| crystal | theory | remark | result |
|---|---|---|---|
| gas-phase reaction SiH3N(C(CH3)(NCH(CH3)2))(CH(CH3)2) → SiHN(C(CH3)(NCH(CH3)2))(CH(CH3)2) + H2 | RPBE//PBE0-D3(BJ) | the same calculation in ωB97M-V missed its lab check on main-group barriers | activation enthalpy ΔH‡ at 298 K, one step 199.6 kJ mol⁻¹ |
| gas-phase reaction Rh(OAc)3 + H2 → RhH(OAc)2 + AcOH | PBE0-D3(BJ) | not checked against measurements; oxidative addition wasn't searched | HTS − ΣH(separated reactants) at 298 K, one step 68.9 kJ mol⁻¹; ΔS‡ (298 K, 1 bar), one step, relative to separated reactants -103 J/(mol K) |